Within r2SCAN, the point defect F_i in B2 Ti1 [P6/mmm] (1 bar F2 atmosphere, in the absence of compound formation) (remark: not checked against measurements) is found to have a log10 of the fluorine solubility (atoms per host atom) at 100 °C of -55.5, a log10 of the fluorine solubility (atoms per host atom) at 400 °C of -32.9 and a log10 of the fluorine solubility (atoms per host atom) at 800 °C of -22.3.
The point defect F_i in Mo1 Si2 [I4/mmm] (1 bar F2 atmosphere, in the absence of compound formation) was studied in r2SCAN (remark: not checked against measurements), where its log10 of the fluorine solubility (atoms per host atom) at 100 °C equals -36.4, its log10 of the fluorine solubility (atoms per host atom) at 400 °C equals -22.0 and its log10 of the fluorine solubility (atoms per host atom) at 800 °C equals -15.3.
F trapped at a vacancy in Hf [P63/mmc] (vacancies in thermal equilibrium, F2 partial pressure of 1 bar, neglecting compound formation) was studied in r2SCAN (remark: not checked against measurements; beyond the dilute limit, so only a formal value), where its log10 of the fluorine solubility (atoms per host atom) at 100 °C equals 24.9, its log10 of the fluorine solubility (atoms per host atom) at 400 °C equals 12.4 and its log10 of the fluorine solubility (atoms per host atom) at 800 °C equals 6.6.
Within PBEsol on rescaled r2SCAN geometries, interstitial F in TaB2 [P6/mmm] (under 1 bar each of HF and H2, if no compound forms) (remark: not checked against measurements; the real crystal is probably full of vacancies, unlike this ideal one) is found to have a log10 of the fluorine solubility (atoms per host atom) at 100 °C of -89.6, a log10 of the fluorine solubility (atoms per host atom) at 400 °C of -51.9 and a log10 of the fluorine solubility (atoms per host atom) at 800 °C of -34.3.
Within RPBE on rescaled r2SCAN geometries, interstitial F in RuO2 [P42/mnm] (under 1 bar of F2, if no compound forms) (remark: not checked against measurements; run without spin, though r2SCAN would give the crystal moments) is found to have a log10 of the fluorine solubility (atoms per host atom) at 100 °C of -34.7, a log10 of the fluorine solubility (atoms per host atom) at 400 °C of -20.9 and a log10 of the fluorine solubility (atoms per host atom) at 800 °C of -14.4.